First-principles data

- MgZnAl in #74: PBEsol intrinsic resistivity at 300 K 9 μΩ·cm
- Ca2CuNi2 in #71: PBEsol intrinsic resistivity at 300 K 13 μΩ·cm
- TiTaMo6 in #38: PBEsol intrinsic resistivity at 300 K 6 μΩ·cm
- Pt2NiZn in Cmmm: r2SCAN intrinsic resistivity at 300 K 9 μΩ·cm
- Ca2GaGe in #38: r2SCAN intrinsic resistivity at 300 K 36 μΩ·cm
- MgPt6Cu in #225: r2SCAN intrinsic resistivity at 300 K 11 μΩ·cm
- Hf2Zn2Sn in #65: PBEsol intrinsic resistivity at 300 K 31 μΩ·cm
- NbW2MoB4 in #38: r2SCAN intrinsic resistivity at 300 K 15 μΩ·cm
- Ti3BC3 in #123: PBEsol intrinsic resistivity at 300 K 37 μΩ·cm
- ZrNbMo in #74: PBEsol intrinsic resistivity at 300 K 21 μΩ·cm
- delta′-NbN in P63/mmc, +1.6% uniaxial strain along [0001]: PBEsol intrinsic resistivity at 300 K 17 μΩ·cm; vs observed: unstrained NbN (phase not stated): resistivity = 78 μΩ cm
- La4SiSeS2 in #10, at the lattice parameters of Y4SiSeS2: PBEsol intrinsic resistivity at 300 K 25 μΩ·cm